DFT results

Within r2SCAN meta-GGA, zirconium diboride (ZrB2) (P6/mmm) (AlB2-type structure, in shear on (11-22) along [-1-123], other stresses relaxed) is found to have a min. Zr-B distance at max. stress (neighbors defined at zero strain) of 2.56 Å, a length of the longest original Zr–B bond at the stress maximum of 2.85 Å, a minimum B–B distance at maximum stress among atoms that are neighbors in the unstrained crystal of 1.72 Å and a max. B-B interatomic distance at max. stress (zero-strain neighbor list) of 1.75 Å.